Simulation summary

With transition-state theory on r2SCAN+rVV10, we obtain for the reaction O-ZnMe* + NH3 → O-Zn(NH2)* + CH4 (co-reactant's ligand exchange; following O-H* + ZnMe2 → O-ZnMe* + CH4; the grafted Zn is bonded to one O of the surface) on (101) surface of α-cristobalite SiO2 with 4.9 Q³ silanols per nm² (1.63 nm² supercell) (remark: this method missed its lab check on barriers) a decadic logarithm of the unimolecular rate constant (s⁻¹) for reaction of the adsorbed complex at 400 °C of 5.3.